Within GGA-PBEsol, MnCdSSe (Cm) is found to have a unit-cell parameter a of 15.13 Å, a b-axis length of 4.122 Å, a length of lattice vector c of 7.136 Å, a density ρ of 4.712 g/cm³, an average nearest-neighbor distance of 2.460 Å and a β angle of the conventional unit cell of 118.1 °.